Computed values

r2SCAN+D3(BJ) predicts that the neutral V_N defect (site 5 of 7) in Ga6AlN7 (Cm) (28 atoms per supercell, pure elements as reference) has an E_f of 4.27 eV.

r²SCAN gives the neutral V_Zr defect in ZrNb5N6 (P-6m2) (48 atoms per supercell, pure elements as reference) an E_f of 1.90 eV.